Calculated properties

free-standing (100) slab of monoclinic (P21/c) Hf0.5Zr0.5O2 with 6 cation layers, 2 HCl adsorbed on each side of the slab per 27 Å² cell, alternating Hf and Zr cation planes
functional: r²SCAN+rVV10
remark: not checked against measurements
mean cation Bader charge in cation layer 1 (counted from the surface, mean of both faces): 2.62 e
mean cation Bader charge in cation layer 2 (counted from the surface, mean of both faces): 2.67 e
mean cation Bader charge in cation layer 3 (counted from the surface, mean of both faces): 2.66 e

free-standing (111) slab of monoclinic (P21/c) HfO2 with 5 cation layers, NH3 coverage of 3 per 49 Å² on each side
functional: r²SCAN+rVV10
remark: not checked against measurements
mean cation Bader charge in cation layer 1 (counted from the surface, mean of both faces): 2.62 e
mean cation Bader charge in cation layer 2 (counted from the surface, mean of both faces): 2.65 e
mean cation Bader charge in cation layer 3 (counted from the surface, mean of both faces): 2.65 e

freestanding (110)-oriented rutile TiO2 (P42/mnm) film 4 cation layers thick, (2×1) surface cell, 2 extra O in peroxide form per face per 38 Å²
functional: r²SCAN+rVV10
remark: not checked against measurements
mean cation Bader charge in cation layer 1 (counted from the surface, mean of both faces): 2.29 e
mean cation Bader charge in cation layer 2 (counted from the surface, mean of both faces): 2.36 e

a free-standing (111) film of 8 cation layers cut from monoclinic (P21/c) ZrO2, with 4 × (O replaced by 2 F) on each face per 49 Å² cell
functional: r²SCAN+rVV10
remark: not checked against measurements
mean cation Bader charge in cation layer 1 (counted from the surface, mean of both faces): 2.76 e
mean cation Bader charge in cation layer 2 (counted from the surface, mean of both faces): 2.67 e
mean cation Bader charge in cation layer 3 (counted from the surface, mean of both faces): 2.67 e
mean cation Bader charge in cation layer 4 (counted from the surface, mean of both faces): 2.67 e

freestanding (100)-oriented rutile SnO2 (P42/mnm) film 6 cation layers thick, 2 by 1 cell, each surface having taken up 2 NH3 for every 30 Å²
functional: r²SCAN+rVV10
remark: not checked against measurements
mean cation Bader charge in cation layer 1 (counted from the surface, mean of both faces): 2.52 e
mean cation Bader charge in cation layer 2 (counted from the surface, mean of both faces): 2.60 e
mean cation Bader charge in cation layer 3 (counted from the surface, mean of both faces): 2.60 e